Simulation summary

compound; space group; system; method; remark; result
InAl2Sb3; P3m1; (11-20) surface, 6.7 Å film; AM05; doubtful: it includes the strain energy of another functional's geometry; surface energy per unit area 0.53 J m⁻²
Ag3In2BiO6; C2/m, monoclinic; neutral Ag vacancy (site 2 of 2), 36-atom cell, from the pure elements; SevenNet-l3i5 (machine-learned potential); -; energy of formation 0.33 eV
ScGe2SbS5; P3m1, trigonal; -; optB88-vdW; -; calculated direct band gap 0.873 eV
CuZn2As2O8; P-1, triclinic; -; PBE+D3(BJ); -; magnetic moment per atom 0.08 μB/atom